Calculations on NiRh3Al4 (Im-3m) with PET-OMAD-S (machine-learned potential) yield a mean atomic volume of 12.8 Å3/atom.
With GGA-PBEsol, we obtain for GaAl3N4 (I-42m) (-1.5% biaxial strain in the (100) plane) a mean atomic volume of 10.5 Å3/atom.
With r²SCAN, we obtain for AgCuSn2 (P-3m1) a mean atomic volume of 20.9 Å3/atom.
With GGA-PBEsol, we obtain for CsCl-type TiAl a mean atomic volume of 15.7 Å3/atom.